Calculated properties

## MgZnSe$_2$ [P$\bar{4}$m2], Ta$_{\mathrm{i}}$ defect, chemically ordered alloy
DD-RSH-CAM results
nearest-neighbor Ta-Se distance (charge state +5): 2.40 Å
nearest-neighbor Ta-Se distance (charge state +4): 2.45 Å
nearest-neighbor Ta-Se distance (charge state +3): 2.65 Å
nearest-neighbor Ta-Se distance (charge state +2): 2.75 Å
nearest-neighbor Ta-Zn distance (charge state +1): 2.56 Å
nearest-neighbor Ta-Se distance (charge state 0): 2.46 Å